[r2SCAN+rVV10 with HSE06 band edges] LiAlGe(100)/Si(100): valence offset (film less substrate) = 0.737 eV, conduction offset (film less substrate) = -0.0539 eV
[r2SCAN+rVV10 with HSE06 band edges] I41/amd TiO2(101) on I-42d CuGaS2(110): valence offset (film less substrate) = -2.71 eV, conduction offset (film less substrate) = -1.31 eV
[r2SCAN+rVV10 with HSE06 band edges] NaI(100)/Ca4Sb2O(001): valence offset (film less substrate) = -2.16 eV, conduction offset (film less substrate) = 0.942 eV
[r2SCAN+rVV10 with HSE06 band edges] La2O2S(0001)/LuPO4(100): valence offset (film less substrate) = 1.95 eV, conduction offset (film less substrate) = -2.26 eV
[r2SCAN+rVV10 with HSE06 band edges] ZnSnF6(01-12)/hexagonal GaN(11-20): valence offset (film less substrate) = -2.51 eV, conduction offset (film less substrate) = 0.619 eV
[r2SCAN+rVV10 with HSE06 band edges] SrTiO3(110)/Bi2Al4O9(010): valence offset (film less substrate) = -0.869 eV, conduction offset (film less substrate) = -1.39 eV
[r2SCAN+rVV10 with HSE06 band edges] Ho2O3(100)/hexagonal GaN(11-20) (remark: 4f levels left out): valence offset (film less substrate) = -0.996 eV, conduction offset (film less substrate) = 1.34 eV
[r2SCAN+rVV10 with HSE06 band edges] ZnGeN2(100)/ZnO(10-10): valence offset (film less substrate) = 0.825 eV, conduction offset (film less substrate) = 1.57 eV